Computed values

the Pt2Ge3(100) (Pnma)/Zr(10-10) (P63/mmc) interface was studied in r2SCAN+rVV10 (remark: the work of separation and contact potential missed their lab checks), where its work of separation (WoS) equals 3.92 J/m^2 and its contact potential across the interface equals 0.72 eV.
Within r2SCAN+rVV10, the Sc2O2S(0001) (P63/mmc)/GaF3(0001) (R-3c) interface is found to have a work of separation (WoS) of 1.19 J/m^2 and an interface dipole of -2.09 eV.
the Ba2ZnBi2(010) (Ibam)/In2O3(100) (Ia-3) interface was studied in r2SCAN+rVV10, where its work of separation (WoS) equals 1.30 J/m^2.
Within r2SCAN+rVV10, the ZnGa2O4(100) (Fd-3m)/CsPbBr3(010) (Pnma) interface is found to have a work of separation (WoS) of 0.95 J/m^2 and an interface dipole of -1.50 eV.